DFT results

Within r2SCAN, orthorhombic CrRe₃N₂ [Amm2, No. 38] is found to have a magnetic moment of 0.00 Bohr magnetons per atom.
The (112) facet of tetragonal PdThOTe [P4/nmm, No. 129] was studied in r2SCAN, where its specific surface energy equals 0.60 J/m².
Within r2SCAN, the (021) facet of monoclinic Sr₂₃SiO₂₄ [Cm, No. 8] (remark: may be polar) is found to have a specific surface energy of 0.72 J/m².
BeGa2O4 [Pnma] was studied in DD-r2SCANH with spin-orbit coupling, where its DD-r²SCANH E_g(min. direct) − E_g(fundamental) equals 0.00 eV.